{"formula": "Cp/Ru(0001)", "case": "simulation cell of 1.59 nm² in the surface plane", "xc": "RPBE//rev-vdW-DF2", "remark": "not checked against measurements", "E_f per adsorbate at 0.6 nm⁻² (average, referenced to CH₄(g) and H₂(g)) [eV]": 5.51, "E_f per adsorbate at 1.3 nm⁻² (average, referenced to CH₄(g) and H₂(g)) [eV]": 5.58, "E_f per adsorbate at 1.9 nm⁻² (average, referenced to CH₄(g) and H₂(g)) [eV]": 5.65, "E_f per adsorbate at 2.5 nm⁻² (average, referenced to CH₄(g) and H₂(g)) [eV]": 5.80, "E_f per adsorbate at 3.1 nm⁻² (average, referenced to CH₄(g) and H₂(g)) [eV]": 6.22, "E_f per adsorbate at 4.4 nm⁻² (average, referenced to CH₄(g) and H₂(g)) [eV]": 6.85}